Computed values

crystal	symmetry	case	functional	remark	result
wurtzite ZnO	P63mc	Mn on Zn's site, charge +2, spin 3/2, about Cs symmetry, nucleus: Mn with 4 O at 1.77 to 1.82 Å, part of the defect and with the most spin	HSE06	not checked against measurements	⁵⁵Mn quadrupole coupling constant C_Q 72.6 MHz; asymmetry of the EFG tensor 0.70
diamond cubic silicon	-	substitutional Mn (Mn_Si), charge -2, spin 5/2, about Td symmetry, nucleus: Mn with 4 Si at 2.43 to 2.44 Å, part of the defect and with the most spin	HSE06	not checked against measurements	⁵⁵Mn quadrupole coupling constant C_Q 0.00 MHz
4H-silicon carbide	P6_3mc, No. 186	Mn on the Si site (Mn_Si), 4H polytype, charge 0, spin 3/2, on the hexagonal site of Si, about C3v symmetry, nucleus: Mn with 4 C at 1.96 to 2.00 Å, part of the defect and with the most spin	PBEsol on HSE06 geometries	not checked against measurements; may be spin-contaminated	⁵⁵Mn quadrupole coupling constant C_Q -82.0 MHz
wurtzite gallium(III) nitride	P6_3mc, No. 186	Mn on the Ga site (Mn_Ga), charge 0, spin 2, about C3v symmetry, nucleus: Mn with 4 N at 1.91 to 2.01 Å, part of the defect and with the most spin	DD-PBE0 on HSE06 geometries	not checked against measurements	⁵⁵Mn quadrupole coupling constant C_Q 106 MHz
monoclinic gallium(III) oxide	-	Mn on the Ga site (Mn_Ga), charge 0, spin 2, on the Ga site with 6 O at a mean 2.00 Å, about C1 symmetry, nucleus: Mn with 6 O at 1.92 to 2.21 Å, part of the defect and with the most spin	r²SCAN on HSE06 geometries	not checked against measurements	⁵⁵Mn quadrupole coupling constant C_Q -53.0 MHz
InGaZnO4 (IGZO)	P2/m, No. 10	Mn on the Ga site (Mn_Ga), Ga and Zn ordered in rows, charge +1, spin 3/2, about Cs symmetry, nucleus: Mn with 5 O at 1.78 to 2.02 Å, part of the defect and with the most spin	DD-PBE0 on HSE06 geometries	not checked against measurements	⁵⁵Mn quadrupole coupling constant C_Q 40.2 MHz
bixbyite In2O3	Ia-3	Mn on In's site, charge +1, spin 3/2, on the In site with 6 O at a mean 2.18 Å, about S6 symmetry, nucleus: Mn with 6 O at 1.96 Å, part of the defect and with the most spin	DD-PBE0 on HSE06 geometries	not checked against measurements	⁵⁵Mn quadrupole coupling constant C_Q 10.7 MHz
monoclinic HfO2	P21/c	Mn on Hf's site, charge -2, spin 5/2, about C1 symmetry, nucleus: Mn with 7 O at 2.09 to 2.44 Å, part of the defect and with the most spin	DD-PBE0 on HSE06 geometries	not checked against measurements	⁵⁵Mn quadrupole coupling constant C_Q 16.9 MHz